DFT results

crystal; system; theory; density of states within about 0.2 eV of the Fermi level [states/eV per atom]; mean Fermi velocity [10⁵ m/s]; energy relative to the unstrained cell [meV/atom]; uniaxial stress, positive in tension [GPa]
body-centered cubic Pb; uniaxially strained by +1% along [001]; LDA; 0.559; 13.75; -0.286; -0.278